GGA-PBEsol predicts that ordered Hf$_{0.25}$Zr$_{0.5}$Ti$_{0.25}$N (P2/m) has a DOS within ~0.4 eV of E$_{F}$ of 0.360 states/eV per atom, a Voigt–Reuss–Hill shear modulus of 167.8 GPa, a Young's modulus (Voigt–Reuss–Hill average) of 418.1 GPa and a Poisson's ratio (Voigt–Reuss–Hill average) of 0.246.
PBE+D3(BJ) predicts that SnSTe (Pm) has a DOS within ~0.4 eV of E$_{F}$ of 0.384 states/eV per atom.
GGA-PBEsol predicts that Au$_{3}$AgIn (P3m1) (remark: doubtful) has a DOS within ~0.4 eV of E$_{F}$ of 0.310 states/eV per atom.
WC predicts that orthorhombic tungsten hemicarbide has a DOS within ~0.4 eV of E$_{F}$ of 0.471 states/eV per atom.